Calculated properties

r2SCAN+rVV10 run on single H atom adsorbed on clean GaN(10-10) (remark: this method missed its lab check on barriers; the saddle lies beneath the surface) finished: hopping diffusion barrier along the second easiest direction = 2.290 eV